First-principles data

r2SCAN meta-GGA run on amorphous ternary oxide containing indium and gallium in a mole ratio of 1 to 5, O atom (bonded to 2 Ga; 3.97 Å from the defect) at an O vacancy with two H 4.2 and 7.2 Å away (charge +2; as one H on metal and a hydroxyl; the missing O was bonded to 3 Ga; the metals nearest to the vacant site are Ga at 1.9 Å, Ga at 2.2 Å, Ga at 2.3 Å, Ga at 3.0 Å and Ga at 3.0 Å) (remark: such values missed their lab check; a learned potential made the glass) finished: ¹⁷O C_Q = 5.25 MHz, η (EFG) = 0.56
HSE06 on r²SCAN geometries run on amorphous ternary oxide containing gallium and zinc in a mole ratio of 1 to 1, O atom (bonded to 2 Ga and 1 Zn; 3.47 Å from the defect) at interstitial H (charge -1; as H on metal; nearest metals Zn at 1.7 Å, Zn at 1.7 Å, Ga at 3.1 Å, Ga at 3.2 Å and Ga at 3.4 Å) (remark: such values missed their lab check; a learned potential made the glass; usually not the lowest form at this charge) finished: ¹⁷O C_Q = 4.33 MHz
LAK on r²SCAN geometries run on amorphous In-Ga-Zn-O (In:Ga:Zn = 5:1:3), O atom (bonded to 2 In and 1 Zn; 3.99 Å from the defect) at interstitial H (charge -1; as a hydroxyl; nearest metals In at 2.5 Å, In at 2.6 Å, In at 2.6 Å, Ga at 2.7 Å and Zn at 3.0 Å) (remark: such values missed their lab check; a learned potential made the glass; it may ionize in a larger cell; metals trap two of the electrons, and in HSE06 such forms are almost never as stable as charge +1) finished: ¹⁷O C_Q = 2.76 MHz
r2SCAN meta-GGA run on amorphous ternary oxide containing indium and gallium in a mole ratio of 1 to 2, O atom (bonded to 1 In and 2 Ga; 3.99 Å from the defect) (the higher in coupling of 2 such) at an O vacancy holding two H (charge 0; as two H on metals; the missing O was bonded to 3 Ga; nearest metals Ga at 1.9 Å, Ga at 2.3 Å, Ga at 2.4 Å, Ga at 2.9 Å and Ga at 3.0 Å) (remark: such values missed their lab check; a learned potential made the glass) finished: ¹⁷O C_Q = 5.82 MHz, η (EFG) = 0.34